amorphous In-Zn oxide (In:Zn = 1:1), O atom (bonded to 3 In and 1 Zn; 2.79 Å from the defect) at an O vacancy holding one H (charge +1; as H on metal; the missing O was bonded to 3 In and 1 Zn; nearest metals Zn at 1.9 Å, In at 2.2 Å, In at 2.6 Å, In at 2.7 Å and Zn at 2.7 Å) / LAK on r²SCAN geometries (remark: such values missed their lab check; a learned potential made the glass) / NQCC C_Q for ¹⁷O 2.75 MHz
Al₃O₃N (amorphous), reaction Al-N + H2O → Al-OH + H-N of one molecule with one Al-N bond, at one 1.87 Å Al–N bond selected for a low transition-state energy, attacked Al coordinated by 2 O and 2 N, leaving N by 4 Al at 82°, 110° and 156° to that bond / transition-state theory on r²SCAN+rVV10 (remark: not checked against measurements; a learned potential made the glass; other bonds change too; may be several orders of magnitude too high; the search is unsure in glasses with a metal; no tunnelling or back reaction) / lg k at 25 °C (rate constant k in s⁻¹, reactant molecule already beside the bond) 7.0 / log10 per-bond rate (s⁻¹, equilibrated with 1 bar of gas, 25 °C) 0.3
adsorbed CH₂OH on Al-terminated θ-CuAl₂(001) / rev-vdW-DF2 (remark: this method missed its lab check) / formation energy w.r.t. CH₄(g) + H₂O(g) + H₂(g) 0.78 eV
the gas-phase reaction W(NtBu)2(NMe2)2 + SiH4 → W(NtBu)2H(NMe2) + SiH3(NMe2) / transition-state theory on ωB97M-V//PBE0-D3(BJ) (remark: not checked against measurements; a lower saddle may have been missed) / log10 k_eff (s⁻¹) per molecule at 100 Pa co-reactant pressure and 200 °C -5.1 / log10 k_eff (s⁻¹) per molecule at 100 Pa co-reactant pressure and 300 °C -4.0 / log10 k_eff (s⁻¹) per molecule at 100 Pa co-reactant pressure and 400 °C -3.2